Compound; Symmetry; Functional; Remark; ΔE_mix vs. P3m1 Ga2AsSb and P3m1 Ga2PSb [meV/atom]
Ga6AsP2Sb3; P31m; r2SCAN; doubtful: it includes the strain energy of another functional's geometry; -1.397